Computed values

Calculations on Ni₃Ge (I4/mmm) with r2SCAN yield an energy of formation of -0.20 eV/atom. Experiment gives Ni3Ge (Pm-3m) a formation enthalpy of -117 kJ/mol.
With r2SCAN+U, we obtain for LiCaCoF6 (C2/c) a mean Bader charge (Li) of 0.92 e, a mean Bader charge (Ca) of 1.72 e, a mean Bader charge (Co) of 2.00 e and a mean Bader charge (F) of -0.77 e.
Calculations on ordered Ba₀.₅Ca₀.₅AuAl (P3̄m1) with r2SCAN yield a colour CIELAB (L*) of 87, a colour CIELAB (a*) of -2, a colour CIELAB (b*) of 5 and a colour CIELAB (C*) of 6.
With r2SCAN+rVV10, we obtain for Sr₃PtBi₃ (C2/m) a states at the Fermi level of 0.41 per eV per atom.
Calculations on LiV₄OF₁₁ (P1) with r2SCAN+U yield an other spins edge below the valence band top of 3.02 eV and an other spins edge above the conduction band bottom of 1.37 eV.
Calculations on CuIr₂O₆ (P4₂/mnm) with r2SCAN+U yield a sizes of spin moments (with spin-orbit coupling, Cu) of 0.74 μB.
With r2SCAN, we obtain for TiAu₆Al (C2/m) a nearest neighbours (Au–Al) of 2.70 Å and a nearest neighbours (Ti–Au) of 2.77 Å.
Calculations on Sr₂Au₃Sb (Fmmm) with r2SCAN yield a mean Bader charge (Sr) of 1.47 e, a mean Bader charge (Au) of -0.78 e and a mean Bader charge (Sb) of -0.59 e.
Calculations on C₈H₁₈Cl₂Cu₂S₂ (P2₁/c) with r2SCAN+rVV10 shifted to the HSE06 gap yield a refractive index at 589 nm (perpendicular to the bc plane) of 1.82, a refractive index at 589 nm (along b) of 1.84 and a refractive index at 589 nm (along c) of 1.84.
Calculations on Sr₄RhPd (C2/c) with r2SCAN yield a states at the Fermi level per eV per atom of its element (Sr 4d) of 0.40, a states at the Fermi level per eV per atom of its element (Rh 4d) of 0.23 and a states at the Fermi level per eV per atom of its element (Pd 4d) of 0.059.
Calculations on Y3RhIn3Sn2 (P-62m) with r2SCAN yield a mean Bader charge (Y) of 1.59 e, a mean Bader charge (Rh) of -1.40 e, a mean Bader charge (In) of -0.13 e and a mean Bader charge (Sn) of -1.50 e.
With r2SCAN+U, we obtain for AgCo(SO₄)₂ (P1̄) a nearest neighbours (S–O) of 1.46 Å, a nearest neighbours (Co–O) of 1.96 Å and a nearest neighbours (Ag–O) of 2.74 Å.